At the r2SCAN meta-GGA level, Ti4V2In3C3 (C2/c) shows a ρλ along the worst axis of 44.2 ×10⁻¹⁶ Ω m².

At the r2SCAN+rVV10 level, Y6MoSb2 (P-62m) shows a density of states at the Fermi level with spin-orbit coupling of 0.52 per eV per atom.

At the HSE06 hybrid DFT level, Ba2SnP2 (P21/c) shows a calculated energy gap of 0.78 eV.

According to r2SCAN meta-GGA, Y4CuS2 (Cmcm) has an imaginary dielectric function ε2 (interband only) at 0.5 eV of 44, an imaginary dielectric function ε2 (interband only) at 0.75 eV of 30, an imaginary dielectric function ε2 (interband only) at 1 eV of 27, an imaginary dielectric function ε2 (interband only) at 1.25 eV of 21, an imaginary dielectric function ε2 (interband only) at 1.5 eV of 15 and an imaginary dielectric function ε2 (interband only) at 2 eV of 7.8.

According to r2SCAN meta-GGA, Sc8CoSn2 (Immm) has a plasma energy of 2.43 eV, a vF,rms of 2.40 ×10⁵ m/s, a bulk resistivity × electron mean free path of 22.1 ×10⁻¹⁶ Ω m², a min. plasma freq. of 2.01 eV, a largest intraband plasma frequency of 2.91 eV and a resistivity scaling figure of merit ρλ for the best axis of 15.3 ×10⁻¹⁶ Ω m².

At the r2SCAN+rVV10 shifted to the HSE06 gap level, HfP2S6 (R3) shows an ordinary index no at 589 nm (E ⊥ c) of 2.77 and a refractive index along the c axis at 589 nm of 2.46.

According to r2SCAN meta-GGA, NASICON-type CuTi2(PO4)3 has a calculated energy gap of 0.67 eV.

According to r2SCAN+U shifted to the HSE06 gap, Ba7Ca2Mn5O20 (R-3m) has a calculated onset energy in excess of the band gap Eg of 0.42 eV, a direct optical absorption onset E_onset at 10 μm⁻¹ of 3.13 eV, a direct-transition absorption coefficient α(589 nm) of 0.00 per μm and an ideal PCE at 0.5 μm absorber thickness (direct transitions only) of 4.1 %.